Simulation summary

## AlGa₂InSb₃As (space group Amm2)
PET-MAD-S 1.6 (machine-learned potential) results
arithmetic mean of the Voigt and Reuss shear moduli: 26.98 GPa
VRH Young's modulus: 68.61 GPa
highest zone-center phonon frequency of the computed cell: 326.9 cm^-1
alloy formation enthalpy from the Amm2 parent compounds InGa₂AlSb₄ and InGa₂AlAs₄: 10.27 meV/atom
Poisson's ratio (Voigt–Reuss–Hill average): 0.271
empirically estimated Vickers hardness: 4.075 GPa

## Ru₆ZrP₄ (space group P-6m2)
HSE06 results
theoretical band gap: 0.00 eV

## VLaO₄ (space group I4₁/a), starting from the I41/a structure
r²SCAN results
arithmetic mean of the Voigt and Reuss shear moduli: 48.12 GPa
VRH Young's modulus: 129.2 GPa
energy per atom referenced to the I41/amd structure: 17.48 meV/atom
Poisson's ratio (Voigt–Reuss–Hill average): 0.342
polycrystalline longitudinal sound velocity: 6.193 km s⁻¹

## Na2TaBiO6 (space group R3)
LDA results
electron band mass: 0.49 m0

## AgSrO₂ (space group C2/m), +2.4% strain along [001], no Poisson relaxation
PBEsol results
minimum optical phonon frequency ω_min at the Γ point (imaginary modes negative): 66.85 cm^-1

## B2 GaRu (space group Pm-3m)
LDA results
DOS near EF (about ±0.4 eV): 0.804 states/eV per atom

## AlAgS₂ (space group P3m1), +1.5% biaxial strain parallel to (11-20), zero out-of-plane strain
PBEsol results
E_strain: 5.193 meV/atom
average in-plane normal stress (+ tensile, − compressive): 3.076 GPa

## PbB₂GeO₆ (space group R-3)
r²SCAN results
minimum optical phonon frequency ω_min at the Γ point (imaginary modes negative): 88.35 cm^-1